DFT results

Zr_Mg-doped MgZnO₂ (Pmc21) at 6.25% site fraction, 1.3×10²¹ Zr/cm³, ordered alloy, periodic array of neutral dopants, at the undoped r2SCAN lattice, no spin-orbit coupling
functional: LAK on r²SCAN geometries
remark: the same calculation in HSE06 missed its lab check
conductivity effective mass along a for the undoped host with rigid bands filled to the same electron concentration: 0.587 m_e
m*_opt along b (rigid-band model of the undoped host at the same electron density): 0.606 m_e
c-axis optical effective mass of the undoped host at the same electron density in the rigid-band approximation: 0.596 m_e